DFT results

Crystal; Space group; Case; Functional; Remark; Result; measured
sapphire (Al2O3); -; at 10 GPa; rigid-ion Morse (force field); -; lowest optical phonon at the zone centre (negative if imaginary) 279.5 cm⁻¹; -
hexagonal Li3Bi; P6_3/mmc; -; vdW-DF2; -; lowest optical phonon at the zone centre (negative if imaginary) 42.10 cm⁻¹; -
trigonal ordered Sn0.125Si0.875C; P3m1; -; MACE-MPA-0 (machine-learned potential); -; lowest optical phonon at the zone centre (negative if imaginary) 71.12 cm⁻¹; -
trigonal ordered Cd0.5Zn0.5S; P3m1; -3% biaxial strain in the (11-20) plane, other dimensions held; Stillinger-Weber (force field); -; lowest optical phonon at the zone centre (negative if imaginary) 117.1 cm⁻¹; -
Zn4OSe3; R3m; -; GGA-PBEsol; -; lowest optical phonon at the zone centre (negative if imaginary) -43.72 cm⁻¹; -
rhombohedral GeHfN2; R-3m; -; GGA-PBE; -; lowest optical phonon at the zone centre (negative if imaginary) -160.2 cm⁻¹; -
tetragonal Ba2CuMoSe6; I4/m; -; PET-OMat-S (machine-learned potential); -; lowest optical phonon at the zone centre (negative if imaginary) -61.12 cm⁻¹; -
tetragonal In2GaSb3; I-4m2; -; revPBE+D3; -; lowest optical phonon at the zone centre (negative if imaginary) 37.28 cm⁻¹; -
CdZnO2; P3m1; at 5 GPa; GGA-PBEsol; -; lowest optical phonon at the zone centre (negative if imaginary) 51.40 cm⁻¹; -
tetragonal Co2Ni3Si10; I4/mmm; -; MACE-MPA-0 (machine-learned potential); -; lowest optical phonon at the zone centre (negative if imaginary) 88.02 cm⁻¹; -
orthorhombic Ga3PSb2; Imm2; -; DFT-LDA; -; lowest optical phonon at the zone centre (negative if imaginary) 55.88 cm⁻¹; -
PtSe2; -; ultrathin sheet, -2% biaxial strain in its plane; SevenNet-0 (machine-learned potential); -; lowest optical phonon at the zone centre (negative if imaginary) 109.3 cm⁻¹; -
cubic Ge3As4; Fd-3m; -; GGA-PBE; -; lowest optical phonon at the zone centre (negative if imaginary) -32.35 cm⁻¹; -
monoclinic ordered Mg0.5Zn0.5Cl2; P2/m; -; PBEsol+D3; -; lowest optical phonon at the zone centre (negative if imaginary) 93.39 cm⁻¹; -
rock-salt AgCl; -; +3% uniaxial strain along [001]; DFT-LDA; -; "lowest optical phonon at the zone centre (negative if imaginary) 86.22 cm⁻¹; mean electronic relative permittivity 5.805"; unstrained AgCl (Fm-3m): electronic permittivity = 4 (table mostly at 300 K)
cubic WO3; -; +2.4% biaxial strain in the (001) plane, other dimensions held; PET-OMat-S (machine-learned potential); -; lowest optical phonon at the zone centre (negative if imaginary) -175.1 cm⁻¹; -
RuNiGe4; R-3m; -; MACE-MPA-0 (machine-learned potential); -; lowest optical phonon at the zone centre (negative if imaginary) 54.54 cm⁻¹; -
cubic BaTiO3; Pm-3m; +2.25% shear strain between [110] and [001]; GGA-PBEsol; doubtful; lowest optical phonon at the zone centre (negative if imaginary) -183.3 cm⁻¹; -
orthorhombic LiMgP; Pnma; -; GGA-PBEsol; -; lowest optical phonon at the zone centre (negative if imaginary) 134.9 cm⁻¹; -
tetragonal SrAl2TiO6; P4/mmm; -; SevenNet-l3i5 (machine-learned potential); -; lowest optical phonon at the zone centre (negative if imaginary) -370.2 cm⁻¹; -
wurtzite Si0.5Ge0.5; -; +1.6% biaxial strain in the (10-10) plane; GFN1-xTB (tight binding); -; lowest optical phonon at the zone centre (negative if imaginary) 65.62 cm⁻¹; -
NbMo; Cmmm; -; GGA-PBEsol; -; lowest optical phonon at the zone centre (negative if imaginary) 195.6 cm⁻¹; -
Heusler FeCo2In; Fm-3m; at 9 GPa; PET-OMat-S (machine-learned potential); -; lowest optical phonon at the zone centre (negative if imaginary) 193.1 cm⁻¹; -
orthorhombic Hf3SnO8; Cmmm; -; GGA-PBEsol; -; lowest optical phonon at the zone centre (negative if imaginary) -268.0 cm⁻¹; -
tetragonal ordered W0.5Mo0.5O3; P4mm; -; SevenNet-l3i5 (machine-learned potential); -; lowest optical phonon at the zone centre (negative if imaginary) -106.1 cm⁻¹; -
trigonal AlMoN2; P-3m1; on the lattice of CrMoN2; GGA-PBEsol; -; lowest optical phonon at the zone centre (negative if imaginary) 247.1 cm⁻¹; -
tetragonal Ga2AlP3; I-4m2; -; GGA-PBE; -; "lowest optical phonon at the zone centre (negative if imaginary) 96.42 cm⁻¹; mean electronic relative permittivity 9.734; long-wavelength refractive index (mean over directions) 3.120"; -
orthorhombic Zr3ScN; Cmcm; -; PET-OMat-S (machine-learned potential); -; lowest optical phonon at the zone centre (negative if imaginary) 88.54 cm⁻¹; -
BaNbO3; P63/mmc; -; SevenNet-l3i5 (machine-learned potential); -; lowest optical phonon at the zone centre (negative if imaginary) -58.23 cm⁻¹; -
B2 YZn; Pm-3m; +2% biaxial strain in the (111) plane; GGA-PBEsol; -; lowest optical phonon at the zone centre (negative if imaginary) 132.6 cm⁻¹; -
NbSi4C5; P3m1; -; MACE-MPA-0 (machine-learned potential); -; lowest optical phonon at the zone centre (negative if imaginary) 89.76 cm⁻¹; -
tetragonal MnBr2; P4_2/mnm; -; vdW-DF-C09; not the ground state; lowest optical phonon at the zone centre (negative if imaginary) -36.57 cm⁻¹; -